Q: What does RPBE//r2SCAN+rVV10 give for the reaction Co(acac)2* → Co(acac)2(g) at the added Co atom (originally bonded to 4 Cl) on CoCl₂(101̄4) with a single CoCl₂ unit added (1.49 nm^2 surface supercell) (remark: not checked against measurements; another spin state is close in energy; its electronic state is in doubt)?
A: The desorption energy of the etch product is -0.60 eV.

Q: What does HSE06-D3(BJ)//r2SCAN+rVV10 give for the reaction Mn(PEt3)2* + 2 Cl* → Mn vacancy + MnCl2(PEt3)2(g) at a top Mn atom (originally bonded to 5 Cl) on MnCl₂(101̄4) (1.58 nm^2 surface supercell) (remark: not checked against measurements; a state may be metastable)?
A: The desorption energy of the etch product is 2.58 eV.